crystal, case, functional, remark, result
"(110) surface of molybdenum, initially bare, with 14.3 hydrogen atoms added per square nanometer", "recoil ejection of Mo from the surface, Mo launched straight out along the surface normal, E_recoil = 8.582 eV, 10×Mo-Mo + 3×Mo-H bonds, 1.08 Å under the highest atom, A = 0.84 nm², T = 0 K, one run", r2SCAN molecular dynamics, -, net potential-energy increase ΔEp after 13.97 fs 1.09 eV; net potential-energy increase ΔEp after 27.17 fs 2.33 eV; net potential-energy increase ΔEp after 42.57 fs 3.48 eV; net potential-energy increase ΔEp after 57.97 fs 4.52 eV; net potential-energy increase ΔEp after 77.77 fs 5.71 eV; net potential-energy increase ΔEp after 104.17 fs 6.82 eV
"reconstructed clean m-HfO2(001) surface, subsequently with O exchanged for 2 Br (2.8 per nm²)", "recoil ejection of Br from the surface, single recoil event of 5.589 eV, outermost Br knocked outward at 0° to the surface normal, 1 Br-Hf bond to the substrate, 1.06 nm² supercell at 0 K", r2SCAN molecular dynamics, the fragment may still share charge with the slab where its flight was stopped, net potential-energy increase ΔEp after 15.37 fs 0.88 eV; net potential-energy increase ΔEp after 32.37 fs 2.01 eV; net potential-energy increase ΔEp after 50.37 fs 2.87 eV; net potential-energy increase ΔEp after 71.37 fs 3.57 eV; net potential-energy increase ΔEp after 95.37 fs 4.11 eV; net potential-energy increase ΔEp after 122.37 fs 4.40 eV